{"formula": "SrCaRu2O6", "sg": "Pmc2_1", "xc": "DFT (r2SCAN)", "first-neighbor distance r(Ru–O) [angstrom]": 1.97, "first-neighbor distance r(Ca–O) [angstrom]": 2.35, "first-neighbor distance r(Sr–O) [angstrom]": 2.44}
{"formula": "CsHI3", "sg": "P-1", "xc": "r2SCAN+rVV10", "first-neighbor distance r(H–I) [angstrom]": 1.75, "shortest I–I bond length [angstrom]": 2.83, "first-neighbor distance r(Cs–I) [angstrom]": 3.82}
{"formula": "SrBi2O(BO3)2", "sg": "P6_3/m", "xc": "r2SCAN+rVV10", "first-neighbor distance r(B–O) [angstrom]": 1.37, "first-neighbor distance r(Bi–O) [angstrom]": 2.16, "first-neighbor distance r(Sr–O) [angstrom]": 2.51}
{"formula": "Sr2Ni15Zn2", "sg": "R-3m", "xc": "DFT (r2SCAN)", "shortest Ni–Ni bond length [angstrom]": 2.38, "shortest Zn–Zn bond length [angstrom]": 2.43, "first-neighbor distance r(Sr–Zn) [angstrom]": 3.01}
{"formula": "CoPd2Pt2", "sg": "I4/mmm", "xc": "DFT (r2SCAN)", "first-neighbor distance r(Co–Pt) [angstrom]": 2.62, "shortest Pd–Pd bond length [angstrom]": 2.72}
{"formula": "LiNbOsAl", "sg": "F-43m", "xc": "DFT (r2SCAN)", "first-neighbor distance r(Li–Al) [angstrom]": 2.66, "first-neighbor distance r(Li–Nb) [angstrom]": 2.66, "first-neighbor distance r(Nb–Os) [angstrom]": 2.66}
{"formula": "YScRuRh", "sg": "F-43m", "xc": "DFT (r2SCAN)", "first-neighbor distance r(Sc–Ru) [angstrom]": 2.86, "first-neighbor distance r(Y–Rh) [angstrom]": 2.86}
{"formula": "Ta2Rh5Al", "sg": "Pbam", "xc": "DFT (r2SCAN)", "first-neighbor distance r(Rh–Al) [angstrom]": 2.54, "first-neighbor distance r(Ta–Rh) [angstrom]": 2.65}
{"formula": "DyFeSi", "sg": "P4/nmm", "xc": "DFT (r2SCAN)", "first-neighbor distance r(Fe–Si) [angstrom]": 2.41, "first-neighbor distance r(Dy–Fe) [angstrom]": 2.94}
{"formula": "Sc2Cr4Ni3C3", "sg": "C2/c", "xc": "DFT (r2SCAN)", "first-neighbor distance r(Cr–C) [angstrom]": 1.93, "first-neighbor distance r(Sc–C) [angstrom]": 2.30, "first-neighbor distance r(Cr–Ni) [angstrom]": 2.52}
{"formula": "LiCa2AuN2", "sg": "P42/mnm", "xc": "DFT (r2SCAN)", "first-neighbor distance r(Li–N) [angstrom]": 1.81, "first-neighbor distance r(Au–N) [angstrom]": 2.04, "first-neighbor distance r(Ca–N) [angstrom]": 2.53}
{"formula": "Sr2Cu2Si", "sg": "C2/c", "xc": "DFT (r2SCAN)", "first-neighbor distance r(Cu–Si) [angstrom]": 2.47, "first-neighbor distance r(Sr–Cu) [angstrom]": 3.14}